Computed values

Q: What does r2SCAN+rVV10 give for PtSiS (space group Pca21)?
A: The formation enthalpy is -0.84 eV atom⁻¹.